r2SCAN+rVV10 predicts that a (011) slab of triclinic ordered Rb₂Te₁.₅S₁.₅ [P1] has a surface energy of 0.29 J/m².
r2SCAN+rVV10 predicts that monoclinic BiScSe₃ [P2₁/m] has a density of 5.95 g/cm³, an energy above competing phases of 35 meV/atom and a cohesive energy of 4.15 eV/atom.